Computed values

## (110) zincblende Si0.5Ge0.5 surface, hydrogen-terminated film, 4.0 Å thick
r²SCAN results
centre-to-centre vertical distance between the film's highest and lowest atoms other than hydrogen: 1.917 Å
smallest separation between two non-hydrogen atoms: 2.378 Å

## (10-10) R8 Ge surface, hydrogen-terminated film, 3.6 Å thick
PBEsol results
centre-to-centre vertical distance between the film's highest and lowest atoms other than hydrogen: 4.303 Å
smallest separation between two non-hydrogen atoms: 2.408 Å

## (110) BC8 Sn surface, hydrogen-terminated film, 11.2 Å thick
PBEsol results
centre-to-centre vertical distance between the film's highest and lowest atoms other than hydrogen: 10.77 Å
smallest separation between two non-hydrogen atoms: 2.790 Å

## (11-20) ordered Ge0.25Si0.75 surface in P3m1, hydrogen-terminated film, 5.8 Å thick
PBEsol results
centre-to-centre vertical distance between the film's highest and lowest atoms other than hydrogen: 3.880 Å
smallest separation between two non-hydrogen atoms: 2.344 Å